Simulation summary

Calculations on an O atom (of a hydroxyl; neighbours Zn at 2.00 Å (which has 4 O), Zn at 2.03 Å (4 O), Zn at 2.04 Å (4 O); H at 0.978 Å; 0.98 Å from the defect) at interstitial H (charge +1; as a hydroxyl; nearest metals Zn at 2.3 Å, Zn at 2.6 Å, Zn at 2.6 Å, Zn at 2.7 Å and Ga at 2.8 Å) in InGaZnO₄ with an amorphous structure with HSE06 on r2SCAN geometries (remark: such values missed their lab check; a learned potential made the glass) yield a C_Q (e²qQ/h) of ¹⁷O of -5.08 MHz and an electric field gradient asymmetry parameter of 0.33.
With ωB97M-V//PBE0-D3(BJ), we obtain for the gas-phase reaction TiCp(OH)3 → TiCp(OH)2 + OH (remark: not checked against measurements) a bond dissociation energy at 298 K (as an enthalpy) of 373.6 kJ mol⁻¹, a free energy change ΔG for the reaction at 298 K, 1 bar of 327 kJ mol⁻¹, a free energy change ΔG for the reaction at 500 K, 1 bar of 296 kJ mol⁻¹ and a free energy change ΔG for the reaction at 700 K, 1 bar of 265 kJ mol⁻¹.
Calculations on an S atom (bonded to H and C, and to 2 Ru of the surface) of intact adsorbed BuSH on clean Ru(0001) surface (θ = 0.99 nm⁻²) with r2SCAN ΔSCF on r2SCAN+rVV10 geometries (remark: not checked against measurements; at best metastable, as a reacted form is lower) yield a core-level S 2p3/2 binding-energy shift (relative to S bonded to H and C in gaseous BuSH, after adding the adsorbate-free surface's work function) of 0.02 eV, an initial-state part of the S 2p3/2 shift (relative to S bonded to H and C in gaseous BuSH, after adding the adsorbate-free surface's work function) of 3.31 eV and a final-state (screening) part of the S 2p3/2 shift (relative to S bonded to H and C in gaseous BuSH, after adding the adsorbate-free surface's work function) of -3.29 eV.
Calculations on the gas-phase reaction HfCpCl3 + Si(NH2)(OSiH3)3 → Hf(NH2)Cl3 + Si(OSiH3)3(cyclo[CHCHCHCHCH]) (second reactant: a molecular model of an amino group on oxide; surface modeled: silicon oxynitride) with ωB97X-D3(BJ) (remark: another of the model's groups binds in the highest saddle, which may lie too low) yield an entropy of the singlet transition state relative to the separated reactants at 298 K and 1 bar of -262.3 J/(mol K) and a zero-point energy correction to the activation enthalpy from separated reactants (singlet pathway) of 8.0 kJ mol⁻¹.
Calculations on an O atom (bonded to 2 Ga and 1 Zn; 3.08 Å from the defect) at interstitial H (charge -1; as H on metal; nearest metals Ga at 1.6 Å, Ga at 2.4 Å, Zn at 2.4 Å, Ga at 2.8 Å and Zn at 2.9 Å) in amorphous In-Ga-Zn oxide (In:Ga:Zn = 1:3:2) with LAK on r2SCAN geometries (remark: such values missed their lab check; a learned potential made the glass; usually not the lowest form at this charge; includes a lasting rearrangement of the glass; the sign means little, as η is near 1) yield a C_Q (e²qQ/h) of ¹⁷O of -4.09 MHz.
Calculations on NbSi₂(101̄2)-Si surface carrying an atomic O adlayer (lateral cell area: 1.53 nm²) with optB88-vdW//rev-vdW-DF2 (remark: not checked against measurements; the surface itself rearranges; may be far too high, as forms that rebuild the surface were set aside) yield an average formation energy per adsorbed species at 18.2 per square nanometre, relative to O₂ in the gas phase of -3.77 eV and an average formation energy per adsorbed species at 20.9 per square nanometre, relative to O₂ in the gas phase of -3.70 eV.
With DFT (PBEsol), we obtain for m-ZrO₂ (P21/c) with Ce on 12.5% of cation sites, dopants filling adjacent cation planes in turn normal to the polar-phase b axis (unstrained Zr₂₈Ce₄O₆₄ supercell) (remark: not checked against measurements) a mean optical dielectric constant of 5.58.
Calculations on the reaction cyclo[CCCHCHCH]* → CCHCHCHC* on Al/Sc-terminated Al₃Sc(111) with r2SCAN+rVV10//rev-vdW-DF2 (remark: not checked against measurements) yield a reaction energy relative to isolated adsorbed species, without coadsorbate interactions of 0.81 eV.